Y₂CSe [R-3m] by HSE06 => HSE06 lattice thermal conductivity in the a direction at 300 K from the phonon BTE 8.89 W/mK, b-axis lattice thermal conductivity at 300 K (HSE06, phonon BTE) 8.89 W/mK, lattice thermal conductivity along the c axis at 300 K (BTE, HSE06) 9.15 W/mK, MFP below which phonons contribute 50% of κ_lat at 300 K (HSE06, BTE) 21.5 nm, average lattice thermal conductivity without isotope scattering at 300 K from the Boltzmann transport equation using HSE06 9.32 W/mK, Γ_4ph/Γ_total of heat-carrying modes (300 K, BTE, HSE06) 7.5 %
LaPd [Cmcm] by r2SCAN => mean atomic volume 25.6 Å3/atom
Na2WO4 [Fd-3m] by strained cells' levels (r2SCAN, without spin-orbit coupling) => conduction-band deformation potential 0.8 eV
ErSc(BO₃)₂ [R-3] by Boltzmann equation in r2SCAN => ratio of coherence conductivity κc to total lattice thermal conductivity κL at 300 K (BTE with the r2SCAN functional) 3.80 %, lattice thermal conductivity anisotropy ratio κ_max/κ_min at 300 K (BTE, r2SCAN) 1.18, worst-direction phonon thermal conductivity kph at 300 K (Boltzmann transport, r2SCAN) 7.27 W/mK, average phonon linewidth-to-frequency ratio at 300 K from the Boltzmann transport equation with r2SCAN 1.72 %, average lattice thermal conductivity at 300 K (r2SCAN) 8.13 W/mK